With DFT (r2SCAN), we obtain for an H atom (of a hydroxyl; nearest O at 0.966 and 2.74 Å; its O has Ga at 1.88 Å (which has 4 O), Zn at 2.00 Å (5 O)) at interstitial H (charge +1; as a hydroxyl; nearest metals Ga at 2.4 Å, Zn at 2.4 Å, Ga at 3.0 Å, Zn at 3.1 Å and Zn at 3.5 Å) in amorphous Ga-Zn mixed oxide with a molar Ga-to-Zn ratio of 1:1 (remark: such values missed their lab check, which had only other elements; a learned potential made the glass) a ²H NMR quadrupolar coupling parameter C_Q of 0.305 MHz and an electric-field-gradient (EFG) asymmetry η of 0.06.